Simulation summary

## tetragonal CuZn<sub>2</sub>GaSe<sub>4</sub> in I-4, #82, (103) facet
r2SCAN results
surface energy σ: 0.53 J/m^2

## Be3CrN4 in P-43m, (211) surface, no spin
r2SCAN results
remark: may be polar
surface energy σ: 2.30 J/m^2

## cubic AlTi<sub>3</sub>N<sub>4</sub> in Pm-3m, #221, (100) facet
r2SCAN results
surface energy σ: 1.39 J/m^2

## tetragonal GeMo<sub>2</sub>O<sub>6</sub> in P4<sub>2</sub>/mnm, #136, (110) facet
r²SCAN+rVV10 results
surface energy σ: 1.60 J/m^2

## cubic SiPF<sub>7</sub> in P2<sub>1</sub>3, #198, (111) facet
r2SCAN results
surface energy σ: 0.04 J/m^2

## Ga2Al6P6S3 in Cmc21, (100) surface
r2SCAN results
surface energy σ: 0.57 J/m^2

## orthorhombic HoScPd in Pnma, #62, (010) facet
r2SCAN results
surface energy σ: 1.31 J/m^2

## triclinic (C<sub>2</sub>H<sub>6</sub>)(CH<sub>4</sub>)(HCl)<sub>2</sub>(PClF<sub>2</sub>) in P1, #1, (111) facet
r²SCAN+rVV10 results
remark: perhaps lowered by a distortion
surface energy σ: 0.09 J/m^2

## triclinic Al<sub>2</sub>H<sub>3</sub>F<sub>3</sub> in P1, #1, (111) facet
r2SCAN results
surface energy σ: 0.87 J/m^2

## orthorhombic RbBaSb in Pnma, #62, (001) facet
r2SCAN results
surface energy σ: 0.34 J/m^2

## tetragonal YPaO<sub>4</sub> in I4<sub>1</sub>/amd, #141, (111) facet
r2SCAN results
surface energy σ: 1.13 J/m^2

## orthorhombic Sr<sub>2</sub>Bi<sub>2</sub>ZnTi<sub>3</sub>O<sub>12</sub> in Cmm2, #35, (100) facet
r2SCAN results
surface energy σ: 1.53 J/m^2

## monoclinic Ir<sub>4</sub>Si<sub>3</sub>As in Pm, #6, (001) facet
r2SCAN results
surface energy σ: 1.64 J/m^2

## orthorhombic Cs<sub>2</sub>ZrBi<sub>2</sub> in Ibam, #72, (130) facet
r2SCAN results
surface energy σ: 0.15 J/m^2

## monoclinic AlCr<sub>2</sub>Nb<sub>3</sub>O<sub>12</sub> in P2/c, #13, (110) facet
r2SCAN results
surface energy σ: 1.37 J/m^2

## orthorhombic CaNi<sub>2</sub>O<sub>4</sub> in Pnma, #62, (101) facet
r2SCAN results
surface energy σ: 1.34 J/m^2

## tetragonal SrPb<sub>4</sub>Se<sub>5</sub> in I4/m, #87, (112) facet
r²SCAN+rVV10 results
surface energy σ: 0.48 J/m^2

## monoclinic HgGeSe in P2<sub>1</sub>/m, #11, (110) facet
r²SCAN+rVV10 results
surface energy σ: 0.36 J/m^2

## BaSrGaTaO6 in F-43m, (211) surface
r2SCAN results
surface energy σ: 1.41 J/m^2

## orthorhombic Ba<sub>2</sub>Si<sub>5</sub>N<sub>8</sub> in Pmn2<sub>1</sub>, #31, (101) facet
r2SCAN results
remark: perhaps lowered by a distortion
surface energy σ: 1.78 J/m^2

## orthorhombic germanium diselenide in Fdd2, #43, (111) facet
r²SCAN+rVV10 results
surface energy σ: 0.24 J/m^2

## cubic GdMnCu<sub>4</sub> in F-43m, #216, (211) facet
r2SCAN results
surface energy σ: 1.51 J/m^2

## B8 barium oxide, (10-12) facet
r2SCAN results
remark: perhaps lowered by a distortion
surface energy σ: 0.56 J/m^2

## rhombohedral NiB<sub>12</sub> in R-3m, #166, (02-21) facet, spin polarization neglected
r2SCAN results
surface energy σ: 1.46 J/m^2

## monoclinic Ga<sub>4</sub>Ge<sub>3</sub>O<sub>12</sub> in C2/m, #12, (201) facet
r2SCAN results
surface energy σ: 1.12 J/m^2

## cubic LuYCo<sub>4</sub> in F-43m, #216, (100) facet
r2SCAN results
surface energy σ: 1.68 J/m^2

## trigonal Ba<sub>6</sub>HfTe<sub>4</sub>S<sub>6</sub> in P-3, #147, (01-11) facet
r²SCAN+rVV10 results
surface energy σ: 0.48 J/m^2

## Cs2LiTaO4 in Pca21, (100) surface
r2SCAN results
remark: perhaps lowered by a distortion
surface energy σ: 0.28 J/m^2

## TlSn2Br5 in Pna21, (201) surface
r²SCAN+rVV10 results
surface energy σ: 0.24 J/m^2

## monoclinic Li<sub>3</sub>CdGeP<sub>3</sub> in Cc, #9, (11-2) facet
r2SCAN results
surface energy σ: 0.66 J/m^2

## trigonal SrBi<sub>2</sub>O<sub>6</sub> in P-31m, #162, (10-11) facet
r²SCAN+rVV10 results
surface energy σ: 0.92 J/m^2

## FeNiBe2 in P4/mmm, (103) surface
r2SCAN results
surface energy σ: 2.67 J/m^2